Calculated properties

Ga vacancy with added 2 H near the interface of Si3N4 on the polar faces of Al0.25Ga0.75N, 3.2 Å from interface 1 on the Al0.25Ga0.75N side, metal-face Al0.25Ga0.75N(0001) in contact with Si3N4 / DFT-HSE06 (remark: one site in one model; not checked against measurements) / binding energy (positive if bound) relative to 2 separate atoms of interstitial H 5.8 Å into the Al0.25Ga0.75N (Fermi level at mid-gap of Al0.25Ga0.75N): 5.41 eV / binding energy (positive if bound) relative to 2 separate atoms of interstitial H 5.8 Å into the Al0.25Ga0.75N (Fermi level at the CBM of Al0.25Ga0.75N): 4.12 eV